{"formula": "bare RuAl(110)", "case": "surface Al atom (bonded to 6 Ru and 3 Al, and to 2 C of the adsorbate; 0.3 Å below the adsorbate-free surface's top heavy atom) beside reacted thiophene (rearranged), coverage 1.00 per nm²", "xc": "r2SCAN+rVV10", "remark": "other products may be lower", "d_min(Al–Ru) [angstrom]": 2.38, "longest Al-Ru bond distance [angstrom]": 2.67, "min. Al-Al bond distance [angstrom]": 2.77, "Al-Al bond length (max) [angstrom]": 2.95, "closest Al–C contact distance to the adsorbate [angstrom]": 2.01, "maximum bond length r_max(Al–C_ads) [angstrom]": 2.14}